r2SCAN run on Fe2P3Se (space group #6) finished: states at the Fermi level = 0.16 per eV per atom
r2SCAN run on Y2Ni2Zn (space group Immm) finished: states at the Fermi level = 0.59 per eV per atom
r2SCAN run on NbTiZr2N (space group #123) finished: states at the Fermi level = 0.61 per eV per atom
r2SCAN run on B2 AlIr finished: states at the Fermi level = 0.18 per eV per atom
r2SCAN run on Ir2TaZrCa (space group #119) finished: states at the Fermi level = 0.54 per eV per atom
r2SCAN run on Y6IrSi2 (space group P-62m) finished: states at the Fermi level = 0.55 per eV per atom
r2SCAN run on CaLa2Sn2 (space group P4/mbm) finished: states at the Fermi level = 0.41 per eV per atom
r2SCAN run on Zn4AuCu (space group #12) finished: states at the Fermi level = 0.21 per eV per atom
r2SCAN run on MoTi2Si2 (space group #127) finished: states at the Fermi level = 0.33 per eV per atom
r²SCAN+rVV10 run on Ba3Ce2PaP6 (space group C2/m) finished: states at the Fermi level = 0.89 per eV per atom
r2SCAN run on MoVSb4 (space group #8) finished: states at the Fermi level = 0.22 per eV per atom
r2SCAN run on Al7Ir2Mg3 (space group #15) finished: states at the Fermi level = 0.32 per eV per atom
r2SCAN run on IrCoZr2 (space group #38) finished: states at the Fermi level = 0.70 per eV per atom
r²SCAN+rVV10 run on Y2RhBi (space group P21/m) finished: states at the Fermi level = 0.20 per eV per atom
r2SCAN run on Rh2Ni2Ti3 (space group #12) finished: states at the Fermi level = 0.74 per eV per atom
r2SCAN run on Sn3AlSr2 (space group #8) finished: states at the Fermi level = 0.43 per eV per atom
r2SCAN run on Ta3Ti4HfN8 (space group #166) finished: states at the Fermi level = 0.44 per eV per atom
r2SCAN run on NiCo2Sc5 (space group #140) finished: states at the Fermi level = 0.66 per eV per atom
r2SCAN run on FeZr6Te2 (space group #189) finished: states at the Fermi level = 0.59 per eV per atom
r2SCAN run on Ga3Ag3Sr (space group #11) finished: states at the Fermi level = 0.37 per eV per atom
r2SCAN run on Ta4CoNi (space group P4/mcc) finished: states at the Fermi level = 0.98 per eV per atom
r2SCAN run on Zr2Ir4P3 (space group P-62m) finished: states at the Fermi level = 0.18 per eV per atom
r2SCAN run on BaScPt2Al (space group I-4m2) finished: states at the Fermi level = 0.69 per eV per atom
r2SCAN run on Al8V5 (space group #42) finished: states at the Fermi level = 0.23 per eV per atom